DFT results

r²SCAN with HSE06 band edges predicts that a substitutional Pd impurity at the Si site in zinc-blende silicon carbide (under the most favourable growth conditions for the dopant, Δμ_Pd = -0.73 eV and Δμ_Si = -0.59 eV relative to the elemental phases) (remark: not checked against measurements) has a formation energy with Fermi level at valence band top (charge +2) of 3.69 eV, a formation energy with Fermi level at valence band top (charge +1) of 4.43 eV, a formation energy with Fermi level at valence band top (charge 0) of 5.66 eV, a formation energy with Fermi level at valence band top (charge -1) of 7.42 eV, a formation energy with Fermi level at valence band top (charge -2) of 10.23 eV and a formation energy with Fermi level in mid gap of 5.54 eV.
r²SCAN with HSE06 band edges predicts that a substitutional Fe impurity at the Cd site in zinc-blende cadmium sulfide [No. 216] (under the most favourable growth conditions for the dopant, Δμ_Fe = 0 eV and Δμ_Cd = -0.5 eV relative to the elemental phases) (remark: not checked against measurements) has a formation energy with Fermi level at valence band top (charge +1) of -0.87 eV, a formation energy with Fermi level at valence band top (charge 0) of 0.32 eV, a formation energy with Fermi level at valence band top (charge -1) of 3.08 eV and a formation energy with Fermi level in mid gap of 0.18 eV.
r²SCAN+rVV10 with HSE06 band edges + a hydrogenic model with r²SCAN's band mass predicts that a substitutional Si impurity at the Sb site in indium antimonide (under the most favourable growth conditions for the dopant, Δμ_Si = 0 eV and Δμ_Sb = -0.41 eV relative to the elemental phases) (remark: an unsure finite-size correction; not checked against measurements) has a formation energy with Fermi level at valence band top (charge 0) of 0.95 eV.
r²SCAN with HSE06 band edges predicts that a substitutional Zr impurity at the Sc site in ordered Sc0.125Al0.875N [No. 8] (atomically ordered alloy, growth limit most favourable to defect formation, zirconium and scandium chemical potentials of -3.32 and -3.33 eV, respectively, measured from the elements) (remark: the host itself is unstable; the chemical potentials are unsure; not checked against measurements) has a formation energy with Fermi level at valence band top (charge +1) of -2.21 eV, a formation energy with Fermi level at valence band top (charge -1) of 8.11 eV, a formation energy with Fermi level at valence band top (charge -2) of 13.74 eV and a formation energy with Fermi level in mid gap of 0.46 eV.
r²SCAN with HSE06 band edges gives F on O's site in α-Al2O3 [R-3c] (in the growth that favours it most, with chemical potentials relative to the elements of -5.17 eV for F and -5.51 eV for O) (remark: not checked against measurements) a formation energy with Fermi level at valence band top (charge +1) of -3.86 eV, a formation energy with Fermi level at valence band top (charge -1) of 11.48 eV and a formation energy with Fermi level in mid gap of 0.20 eV.
r²SCAN with HSE06 band edges predicts that Pt on Zr's site in monoclinic ZrO2 [P21/c] (in the growth that favours it most, with chemical potentials relative to the elements of 0 eV for Pt and -9.04 eV for Zr) (remark: not checked against measurements) has a formation energy with Fermi level at valence band top (charge +2) of 0.02 eV, a formation energy with Fermi level at valence band top (charge +1) of 0.42 eV, a formation energy with Fermi level at valence band top (charge 0) of 1.46 eV, a formation energy with Fermi level at valence band top (charge -1) of 4.84 eV, a formation energy with Fermi level at valence band top (charge -2) of 7.33 eV and a formation energy with Fermi level at valence band top (charge -3) of 12.24 eV.
r²SCAN with HSE06 band edges gives the P interstitial in zinc selenide (dopant-favourable growth limit, μ_P − μ_P(elemental) = 0 eV) (remark: a lower state may be missing; an unsure finite-size correction; not checked against measurements) a formation energy with Fermi level at valence band top (charge +3) of 1.96 eV.
r²SCAN with HSE06 band edges gives a substitutional Re impurity at the Mg site in magnesium oxide (under the most favourable growth conditions for the dopant, Δμ_Re = 0 eV and Δμ_Mg = -3.48 eV relative to the elemental phases) (remark: an unsure finite-size correction; not checked against measurements) a formation energy with Fermi level at valence band top (charge +4) of -5.68 eV and a formation energy with Fermi level at valence band top (charge +3) of -5.28 eV.